DFT results

NaGdO2 in I41/amd, +1% biaxial strain in the (001) plane / r2SCAN0 / magnetic moment 1.8 μB per atom